Computed values

amorphous InGaZnO4 of low density (4.75 g/cm³), O atom (bonded to 2 In, 1 Ga and 1 Zn; 3.32 Å from the defect) at interstitial H (charge -1; as a hydroxyl; nearest metals Zn at 2.6 Å, In at 2.7 Å, Ga at 2.7 Å, Zn at 2.8 Å and Ga at 2.9 Å)
functional: LAK on r2SCAN geometries
remark: such values missed their lab check; a learned potential made the glass; metals trap two of the electrons, and in HSE06 such forms are almost never as stable as charge +1; includes a lasting rearrangement of the glass
¹⁷O quadrupole coupling C_Q (eQV_zz/h): -2.19 MHz

Sr₃Ti₂O₇ member of the Ruddlesden-Popper homologous series, (001) film at +3% biaxial strain, space group Cmc21, the ideal Ruddlesden-Popper cell's axes a ≤ b
functional: LDA
remark: not checked against measurements
mean Ti polar displacement along the a axis: 0.104 Å
mean Ti polar displacement along the b axis: 0.104 Å
average polar displacement of Ti along c: 0.000 Å

Al₃Ni₂ (P-3m1), point defect V_Al⁰, the lowest of the inequivalent Al sites, removed Al referred to the pure element
functional: RPBE on rescaled r2SCAN geometries
remark: not checked against measurements
E_f: 2.75 eV

vacancy on the O sublattice at the 180° ferroelectric domain wall on (100) in polar orthorhombic (Pca2₁) HfO₂, with the tetragonal pattern reversed and the polar layers in register, charge +2, defect at (0.25, 0.25, 0.25) of the non-polar parent's cell, 4-fold O site, one defect per 51 Å² of wall, wall moving with oxygen crossing the cation plane
functional: r2SCAN+rVV10
remark: not checked against measurements
intrinsic domain-wall motion barrier (no defect) for the same wall area: 0.097 eV